Calculated properties

Ca5InGa2 (I4/mcm) | PBEsol | elastic modulus C33 44.26 GPa | elastic modulus C44 24.60 GPa | Voigt-Reuss-Hill Poisson ratio ν_VRH 0.259